DFT results

crystal; system; theory; remark; result
wurtzite GaN; fluorine–oxygen complex (F_i–O_N), net charge 0 e; r2SCAN meta-GGA; -; "Bader charge of Ga (mean over 2 atoms 1.9 Å from the defect's centre) 1.69 e; Bader charge of Ga (one atom 2.1 Å from the defect's centre) 1.68 e; Bader charge of N (mean over 2 atoms 2.7 Å from the defect's centre) -1.58 e; Bader charge of Ga (one atom 2.9 Å from the defect's centre) 1.68 e; Bader charge of N (mean over 2 atoms 3.0 Å from the defect's centre) -1.61 e; Bader charge of Ga (mean over 2 atoms 3.1 Å from the defect's centre) 1.67 e"
amorphous InGaZnO4 with a surface OH density of 6.9 nm⁻²; "surface Ga atom (bonded to 3 O, and to C of the adsorbate; 1.1 Å below the adsorbate-free surface's top heavy atom) beside intact adsorbed CF2, 0.86 nm⁻² coverage"; r2SCAN on r2SCAN+rVV10 geometries; "one small patch, and a learned potential made the glass; the surface is metastable, as it has a lower form; a bond of the surface opens"; "Bader charge of Ga (ground state) 1.71 e; Bader charge of Ga (with the core hole, counting its charge) 2.05 e"